Computed values

At the r²SCAN level, monoclinic Al₃GaN₆Sc₂ (space group #8) (remark: doubtful: it includes the strain energy of another functional's geometry) shows an excess enthalpy over a mechanical mixture of C2/m Sc₅GaN₆ and C2/m Al₅GaN₆ of 102.2 meV/atom.

At the r²SCAN level, monoclinic Al₄GaN₆Sc (space group #8) (remark: doubtful: it includes the strain energy of another functional's geometry) shows an excess enthalpy over a mechanical mixture of C2/m Sc₅GaN₆ and C2/m Al₅GaN₆ of 64.53 meV/atom.